| Formula | Case | Theory | Remark | Nearest-neighbor distance of Mn [angstrom] |
|---|---|---|---|---|
| interstitial Mn impurity in hydrogenated silicon carbonitride dielectric (amorphous SiCN:H, [H] = 39 at.%) | charge 0, mean over cells' lowest sites | DFT (r2SCAN) | this method missed its lab check; the glass is a bond-switching model | 1.87 |